At the DFT-PBEsol level, a Re dopant on a Si site in dinickel orthosilicate spinel (1/8 substitution) (remark: doubtful) shows a calculated maximum gap around the Fermi energy of 0.369 eV and a calculated energy of the lowest unoccupied state relative to the highest occupied state of 0.000 eV.

At the DFT-HSE06 level, ordered W0.5Mo0.5S0.25Te1.75 [P3m1] shows a calculated maximum gap around the Fermi energy of 0.509 eV and a calculated energy of the lowest unoccupied state relative to the highest occupied state of 0.509 eV.